{"compound": "Si", "space_group": "P63/mmc", "system": "Sc on Si's site at the I3 (T2) stacking fault on (0001), charge -1", "method": "r2SCAN (VASP)", "net atomic charge of Sc from Bader analysis, site nearest the fault plane [e]": 1.5, "distance from Sc on the site closest to the fault plane to its nearest Si neighbor [Å]": 2.590, "distance of the Sc atom from its nominal position when occupying the site nearest the fault plane [Å]": 0.06, "Bader charge of Sc far from the fault [e]": 1.5, "shortest nearest-neighbour distance d(Sc–Si) at a site remote from the fault [Å]": 2.594, "off-site shift Δr(Sc) at a site remote from the fault [Å]": 0.08}